Within TASK, V_C near the SiO$_2$/4H-SiC(1$\bar{1}$00) interface (on the 4H-SiC side, 2.1 Å from interface 2, site with 4 Si nearest neighbors) (remark: one site in one model; the same calculation in HSE06 missed its lab check) is found to have a defect level (0/-1) above E$_V$ of 4H-SiC of 2.47 eV and a defect level (-1/-2) above E$_V$ of 4H-SiC of 2.60 eV.